First-principles data

At the r2SCAN meta-GGA level, Ru at the coincidence interface of W(001) with TiN(001) (one solute atom per 0.80 nm², matched at 8:9 surface cells, rotated by 45°, TiN strained by -0.2% and -0.2%) (remark: not checked against measurements; an idealized interface, with no sites tried inside the TiN) shows a surface segregation energy, substitutional solute in bulk W to the W fracture surface, negative if bound of -1.96 eV.
According to r2SCAN meta-GGA, W (bcc) sigma-5 (210)[001] symmetric tilt boundary containing Ru (Γ = 1/0.90 atoms/nm²) (remark: not checked against measurements) has a ΔE$_{seg}$,FS from substitutional bulk W, solute in as-cleaved position, negative if bound of -1.78 eV.